## A15 Cr3Pt, at 4.5 GPa
MS-B86bl results
calculated bandgap energy: 0.00 eV

## CdMgZn3STe4 in Cm
DFT (PBEsol) results
bulk modulus B0: 48 GPa

## V3Mo2Rh in P4/mmm
r2SCAN meta-GGA results
calculated bandgap energy: 0.00 eV

## MnFeSn2 in Fm-3m
HSE06 hybrid DFT results
lowest zone-center optical phonon frequency (negative if imaginary): 42.21 1/cm

## rhombohedral ScCuO2, -3.6% uniaxial strain along [0001]
DFT (PBEsol) results
lowest zone-center optical phonon frequency (negative if imaginary): 124.8 1/cm

## PdAuCuIn in P-1
PBEsol+DMFT results
maximum dynamically screened moment of a d shell in the paramagnetic state: 0.015 μB
instantaneous d-shell moment (maximum over sites): 0.650 μB
m*/m_band: 1.008

## Ba2Mg in I4/mmm
DFT-LDA results
remark: doubtful: it relaxed to a cell whose proportions differ from the given one's by over 8%
density of states within about 0.2 eV of the Fermi energy: 1.160 states/eV per atom
avg. Fermi velocity vF: 3.545 10⁵ m/s

## Sr6AsN in C2/m, -1% uniaxial strain along [100]
DFT (PBEsol) results
density of states within about 0.2 eV of the Fermi energy: 0.829 states/eV per atom
strain energy per atom: 0.511 meV/atom
uniaxial stress σ (positive in tension): -0.334 GPa

## HfNb3CN3 in P3m1
SevenNet-l3i5 (machine-learned potential) results
Voigt–Reuss–Hill shear modulus: 131.1 GPa
aggregate Young's modulus Y (VRH): 343.4 GPa
elastic stiffness constant C11: 485.2 GPa
elastic stiffness constant C12: 217.7 GPa
elastic stiffness constant C13: 208.4 GPa
elastic stiffness constant C33: 464.8 GPa

## BeMg3SeTeS2 in Cm
DFT (PBEsol) results
remark: without LO-TO splitting
maximum zone-center phonon frequency (no LO-TO splitting): 497 1/cm

## ordered In0.5Al0.5Sb in R3m, +1.5% biaxial strain in the (0001) plane, other dimensions held
DFT (PBEsol) results
calculated bandgap energy: 0.27 eV

## NaLi2BrI2 in I4/mmm, at 4 GPa
r2SCAN meta-GGA results
unit-cell edge length a: 4.040 angstrom
lattice parameter c: 17.34 angstrom
ρ: 4.348 g/cm^3
nearest-neighbor distance averaged over all atoms: 2.787 angstrom
shortest I–X distance (X in the first shell): 2.867 angstrom
first-shell I bond distance (max.): 3.007 angstrom